Simulation summary

[r2SCAN] Na3H2F in Immm: volume per atom = 13.1 Å^3/atom
[r2SCAN+SOC] Ta2Zr2SiGe in Imma: volume per atom = 18.4 Å^3/atom